Calculations on the reaction Ru(PhEt)* + O* → Ru* + cyclo[C(CH2CH3)(O)CHCHCHCHCH]* on Ru(0001) (PhEt: ethylbenzene) with harmonic transition-state theory on RPBE//rev-vdW-DF2 (remark: only an estimate, as no saddle converged) yield a log10 of the site-normalized forward rate constant in s⁻¹ at unit coverages, 200 °C of -16.3, a log10 of the site-normalized forward rate constant in s⁻¹ at unit coverages, 300 °C of -11.5, a log10 of the site-normalized forward rate constant in s⁻¹ at unit coverages, 400 °C of -8.2 and a log10 of the reverse rate constant in s⁻¹ at 300 °C, per site at unit coverages of 2.9.
With harmonic transition-state theory on r²SCAN+rVV10//rev-vdW-DF2, we obtain for the reaction Mo((CH3)3CN)2* → Mo((CH3)3CN)* + (CH3)3CN* on Mo(111) (remark: the same calculation in rev-vdW-DF2 missed its lab check on barriers) a decadic logarithm of the forward rate coefficient in s⁻¹ at 200 °C of -1.1, a decadic logarithm of the forward rate coefficient in s⁻¹ at 300 °C of 1.4, a decadic logarithm of the forward rate coefficient in s⁻¹ at 400 °C of 3.1 and a log10 of the reverse rate constant in s⁻¹ at 300 °C, per site at unit coverages of 7.2.